Simulation summary

amorphous Ga-Zn-O with Ga:Zn = 1:1, O atom (neighbours Ga at 1.87 Å (which has 4 O), Zn at 1.90 Å (3 O), Zn at 1.97 Å (4 O), Zn at 2.15 Å (4 O); 2.75 Å from the defect) at an O vacancy (charge +2; the missing O was bonded to 4 Zn; nearest metals Zn at 2.3 Å, Zn at 2.5 Å, Zn at 2.7 Å, Zn at 2.7 Å and Ga at 3.3 Å), broadening width 1 eV, energies corrected to reproduce the experimental peak in ZnO; LAK with a full core hole on r²SCAN geometries (remark: not checked against measurements; a learned potential made the glass); peak cross-section of the O K-edge absorption (1st of 3 peaks): 1.02 Mb; peak cross-section of the O K-edge absorption (2nd of 3 peaks): 0.51 Mb; peak cross-section of the O K-edge absorption (3rd of 3 peaks): 0.56 Mb
a-InGaZnO (In:Ga:Zn = 2:3:1), In atom (with a share of the trapped electrons; neighbours O at 2.13, 2.15, 2.18 and 2.20 Å; nearest metal In at 2.77 Å; 2.04 Å from the defect) at an O vacancy with one H 2.6 Å away (charge -1; as H on metal; the missing O was bonded to 3 In; the metals nearest to the vacant site are In at 1.5 Å, In at 2.0 Å, In at 2.3 Å, Ga at 3.1 Å and Zn at 3.2 Å); r²SCAN (remark: not checked against measurements; a learned potential made the glass; metals trap two of the electrons, and in HSE06 such forms are almost never as stable as charge +1; without the cell's charged background, about 0.2 eV higher per unit of positive charge; with the core hole its sign may differ); initial-state In 1s binding-energy shift (relative to its element's mean in the defect-free film): 0.01 eV; initial-state In 1s binding-energy shift (relative to the same atom without the defect): 0.30 eV
(10-14) NiCl2, ligand transfer Cl* + Sn(acac)2 → acac* + SnCl(acac), which hands acac to a top Ni atom (originally bonded to 5 Cl), periodic surface cell, 1.44 nm² in area; HSE06-D3(BJ)//r²SCAN+rVV10 (remark: not checked against measurements; crowded by its periodic images); adsorption energy before reaction (negative if bound): -1.53 eV
Si,Sn co-doped antipolar orthorhombic Pbca HfO2 with 3.12% Si and 3.12% Sn on the cation sites, fully relaxed, single Hf30SiSnO64 SQS; r²SCAN+rVV10; effective coordination number of Si: 4.7; mean bond length of Si: 1.771 Å; effective coordination number of Hf: 6.8; mean bond length of Hf: 2.132 Å; effective coordination number of Sn: 6.7; mean bond length of Sn: 2.121 Å
[La(C3H2O4)(OH)(H2O)6]⁰(aq), dodecahedral, singlet, ligand bound by 1 carboxyl O; ligand, in any protonation state: malonate; ωB97M-V/SMD//B3LYP-D4 with 12 explicit outer waters; total intrinsic atomic orbital charge on the outer waters: -0.12 e
uptake of one C2H7NO molecule by [Pt(OH)4(H2O)2](aq) to produce [Pt(C2H6NO)(OH)3(H2O)](aq) with loss of 2 H2O, ligand, in any protonation state: ethanolamine; ωB97M-V/SMD//B3LYP-D4 with 12 explicit outer waters plus a DLPNO-CCSD(T) correction found without them (remark: not checked against measurements, and ωB97M-V/SMD's mean absolute error on binding constants is 2.5 log units); log10 of the equilibrium constant at 25 °C: 15.4
molybdenum monocarbide (MoC) (P-6m2), Ni diffusing by the vacancy mechanism, at a Mo lattice site with a paired Mo vacancy, rich limits bounded by the pure elements or by spontaneously forming vacancies, no competing compounds included; optB86b-vdW on r²SCAN geometries (remark: the same calculation in r2SCAN missed its lab check; diffusion in real samples may be far faster); activation energy of diffusion with equilibrium vacancies (Mo-rich): 8.54 eV; activation energy of diffusion with equilibrium vacancies (C-rich): 8.09 eV
beta-Ga2O3 (C2/m), Hf on Ga's site next to N on O's site, charge 0, on the O site with 4 Ga at 1.87 to 2.07 Å and the Ga site with 6 O at 1.94 to 2.07 Å, atom: N with 3 Ga at 1.86 to 2.00 Å and 1 Hf at 2.10 Å, part of the defect; HSE06 ΔSCF on r²SCAN geometries (remark: such values missed their lab check); core-level N 1s binding-energy shift (relative to N on O's site at charge -1): 0.43 eV
the reaction Ru(MeCp)2* → Ru(MeCp)* + (MeCp)* on Ru(0001) precovered with 1.3 (MeCp) per nm², 1.59 nm² cell; harmonic transition-state theory on optB88-vdW//rev-vdW-DF2 (remark: the same calculation in rev-vdW-DF2 missed its lab check on clean surfaces' barriers; DFT didn't follow the whole path; may be too fast, as any rise to the separated fragments isn't counted); log10 of the forward rate constant in s⁻¹ (200 °C): -1.7; log10 of the forward rate constant in s⁻¹ (300 °C): 1.0; log10 of the forward rate constant in s⁻¹ (400 °C): 2.8; log10 of the reaction probability per collision from the gas (300 °C, if the layer doesn't block it): -7.2
unsupported (001) nanosheet comprising 6 cationic layers of orthorhombic Pca21-ZrO2, substitutional N (positive side) and F (negative side) on O sites, 1 of each per 27 Å², polar c-axis; r²SCAN on r²SCAN+rVV10 geometries (remark: not checked against measurements; rough, as the bare film leaves this phase); energy change from the bare film (per pair of charges put on the faces, taking up HF and NH3 and giving off H2O, negative if favorable): 2.513 eV
β-Si3N4(0001) with respective NH2 and NH surface densities of 6.0 and 6.0 nm⁻², reaction N-H* + N-Al(NH2)2* → (N)2Al(NH2)* + NH3 (condensation; following N-H* + AlMe3 → N-AlMe2* + CH4 and then N-AlMe2* + NH3 → N-AlMe(NH2)* + CH4 and then N-AlMe(NH2)* + NH3 → N-Al(NH2)2* + CH4; the grafted Al is bonded to one N and two NH2 of the surface), simulation box cross-sectional area: 1.50 nm2; RPBE//r²SCAN+rVV10 (remark: not checked against measurements; the path ends above the lowest product, and the step's own rise may be far lower); overall barrier (largest rise from any state to a later one, desorption included): 0.65 eV
amorphous In-Ga-O with In:Ga = 1:2, In atom (bonded to 6 O; 3.59 Å from the defect) at an O vacancy holding one H (charge +1; as H on metal; the missing O was bonded to 1 In and 2 Ga; nearest metals Ga at 1.8 Å, Ga at 1.9 Å, In at 2.1 Å, Ga at 3.0 Å and Ga at 3.3 Å); r²SCAN (remark: not checked against measurements; a learned potential made the glass; without the cell's charged background, about 0.2 eV higher per unit of positive charge; with the core hole its sign may differ); initial-state In 1s binding-energy shift (relative to its element's mean in the defect-free film): 0.15 eV; initial-state In 1s binding-energy shift (relative to the same atom without the defect): -0.04 eV
4H-carborundum, pair made of a Ti-for-Si substitution and O at an interstitial site, 4H polytype, charge -1, spin 1/2, on the quasi-cubic site of Si, about Cs symmetry, nucleus: C with 4 Si at 1.86 to 1.92 Å, 4.7 Å from the atom with the most spin; r²SCAN on HSE06 geometries (remark: this charge is never the stable one; sensitive to the k-mesh); net spin on the atom (in its Voronoi cell): 0.012 electrons
amorphous InGaZnO4 with 6.9 OH per nm², band of the bend of OH bonded to Ga (mixed with the bend of OH bonded to two Zn; one mode per cell) at the reacting site before the step O-H* + O-SiH3* → (O)2SiH2* + H2 (earlier: SiH3(NiPr2) binds at O-H and loses NiPr2 as HNiPr2), 1.2 nm² cell; rev-vdW-DF2 (remark: such values missed their lab check in r2SCAN+rVV10; one small patch, and a learned potential made the glass); harmonic wavenumber: 825 cm-1
gas-phase ligand exchange NbCp(CO)4 + AlCl3 → NbCl(CO)4 + AlCpCl2; transition-state theory with Eckart tunneling on PBE0-D3(BJ)//ωB97X-D3(BJ) (remark: not checked against measurements; in ωB97M-V at 300 °C it's limited by the products' separation, so only an upper bound; one step's saddle wasn't found in DFT); log10 of the rate constant in cm³ molecule⁻¹ s⁻¹ (100 °C, high-pressure limit): -29.2; log10 of the rate constant in cm³ molecule⁻¹ s⁻¹ (200 °C, high-pressure limit): -24.8; log10 of the rate constant in cm³ molecule⁻¹ s⁻¹ (300 °C, high-pressure limit): -22.0; log10 of the rate constant in cm³ molecule⁻¹ s⁻¹ (400 °C, high-pressure limit): -20.1
one additional O atom incorporated in an amorphous Zr41Si11N48 matrix, one model cell, saddle point controlling the easiest unbounded migration path, neighbouring Zr (2.04, 2.06 Å) and Si (2.36 Å), no ZPE; r²SCAN (remark: not checked against measurements; for H in metallic glasses such barriers are mostly above the measured ones; a learned potential made the glass); activation energy of permeation (per atom, from triplet O2 gas): -2.62 eV